hexagonal La<sub>2</sub>O<sub>3</sub> [P-3m1, No. 164], Ni<sub>La</sub> center, charge -2, spin 1/2, about C1 symmetry, nucleus: Ni with 3 O at 1.94 to 2.10 Å and 2 La at 3.00 to 3.02 Å, part of the defect and with the most spin / HSE06 (remark: transition-metal guests' couplings missed their lab check; the orbital term is left out, and may be large) / dipolar hyperfine parameter T for ⁶¹Ni (A<sub>∥</sub> = A<sub>iso</sub> + 2T) 75.7 MHz